Simulation summary

We ran PBEsol on Pb4BaTe4S in Immm and found that its E_f is -0.67 eV per atom.

We ran PET-OMat-S (machine-learned potential) on Ta3V3Nb in R-3 and found that its E_f is 0.04 eV per atom.

When a Ga-on-Si substitution in PtHfSi in Pnma (1/8 substitution) is calculated with r2SCAN, the lattice constant a is 6.573 angstrom, the b-axis lattice constant is 3.896 angstrom, the unit cell dimension c is 7.550 angstrom, the average distance from the dopant site to its 9 nearest neighbors is 2.688 angstrom and the relative change in volume per atom is 0.691 %.

We ran PBEsol on the (001) surface of ScPtGe in Pnma (7.4 Å film) and found that its electronic density of states near the Fermi level (within about 0.2 eV) is 0.545 states/eV per atom.

We ran r²SCAN+rVV10 on Ta substituting for V (4-fold site) in Sc2VO5 in I-4 (1 in 5) and found that its computed largest gap near E_F is 1.815 eV and its computed occupied-unoccupied gap is 0.159 eV.

When the (100) surface of Sc4SbTe3 in I4/mmm (11.6 Å film) is calculated with HISS, the electronic density of states near the Fermi level (within about 0.2 eV) is 0.498 states/eV per atom.

When the (11-20) surface of KGdTe2 in R-3m (8.9 Å film) is calculated with PBEsol, the mean NN distance is 3.092 angstrom, the geometric slab thickness excluding atomic radii is 7.010 angstrom and the shortest interatomic distance d_min is 2.934 angstrom.

We ran TASK on URb2O4(100) in I4/mmm (t_film = 8.7 Å) and found that its ionization potential is 3.30 eV.